Simulation summary

According to transition-state theory on r2SCAN+rVV10, the reaction O-H* + MoCl5 → O-MoCl4* + HCl at a full inhibitor layer of acetylacetone (enol) (bound by Hacac + OH* → C5H7O2* + H2O; 3.3 per nm²) on a-HfO2 with a surface OH coverage of 6.7 per nm² (at a gas pressure of 10 Pa, in a 1.19 nm² simulation cell) (remark: not checked against measurements; a product has no bond to the surface, and might desorb; a surface atom is drawn up, over an unknown barrier; an electron may have moved between the precursor and the surface; from a constrained structure, not a true saddle; one patch of a glass that a learned potential made; the adsorbed precursor is ionized, so this holds only at about one per cell; with estimated vibrations) has a log10 of the net rate per site in s⁻¹, ignoring competing reactions (250 °C) of -2.5, a log10 of the net rate per site in s⁻¹, ignoring competing reactions (400 °C) of -2.4 and a log10 of the net rate per site in s⁻¹, ignoring competing reactions (550 °C) of -2.3.

According to transition-state theory on rev-vdW-DF2//r2SCAN+rVV10, the reaction Ru(tmm)(CO)3 → C7H5O3Ru* + H* (by C-H scission; Ru(tmm)(CO)3 = tricarbonyl(trimethylenemethane)ruthenium) at a full inhibitor layer of diethyl sulfide (bound by Et2S → C2H5S* + C2H5*; 2.5 per nm²) on clean ruthenium (0001) surface (at a gas pressure of 10 Pa, in a 1.57 nm² simulation cell) (remark: not checked against measurements; from a constrained structure, not a true saddle; the inhibitors move aside, over an unknown barrier; the top may be a constrained point on the way into the layer; with estimated vibrations) has a log10 of the net rate per site in s⁻¹, ignoring competing reactions (150 °C) of -8.9, a log10 of the net rate per site in s⁻¹, ignoring competing reactions (250 °C) of -7.4 and a log10 of the net rate per site in s⁻¹, ignoring competing reactions (350 °C) of -6.3.

According to transition-state theory on ωB97M-V//r2SCAN+rVV10, the reaction O-H* + Ir(MeCp)(chd) → O-Ir(chd)* + MeCpH (Ir(MeCp)(chd) = (1,3-cyclohexadiene)(methylcyclopentadienyl)iridium) on methylated amorphous SiO2 with 2.8 × 10¹⁴ Si-CH3/cm² and 1.4 × 10¹⁴ OH/cm² (SiOCH model) (at a gas pressure of 10 Pa, in a 1.45 nm² simulation cell) (remark: r2SCAN+rVV10 missed its lab check on sticking probabilities; one patch of a glass that a learned potential made; the slab may have a lower form) has a log10 of the net rate per site in s⁻¹, ignoring competing reactions (150 °C) of -14.1, a log10 of the net rate per site in s⁻¹, ignoring competing reactions (250 °C) of -10.9, a log10 of the net rate per site in s⁻¹, ignoring competing reactions (350 °C) of -9.1 and a log10 of the net rate per site in s⁻¹, ignoring competing reactions (450 °C) of -7.9.

According to transition-state theory on r2SCAN+rVV10, the reaction Ta(NMe2)5 → Ta(NMe2)4* + NMe2* (Ta(NMe2)5 = pentakis(dimethylamido)tantalum) at a full inhibitor layer of butanethiol (bound by BuSH → C4H9S* + ½ H2; 6.1 per nm²) on bare W(110) (1.48 nm² cell, gas at 10 Pa) (remark: not checked against measurements; a surface atom is drawn up, over an unknown barrier; from a constrained structure, not a true saddle; its electronic state is in doubt; the final products' energy is unknown; with estimated vibrations) has a log10 of the net rate per site in s⁻¹, ignoring competing reactions (150 °C) of -127.4, a log10 of the net rate per site in s⁻¹, ignoring competing reactions (250 °C) of -104.3 and a log10 of the net rate per site in s⁻¹, ignoring competing reactions (350 °C) of -88.5.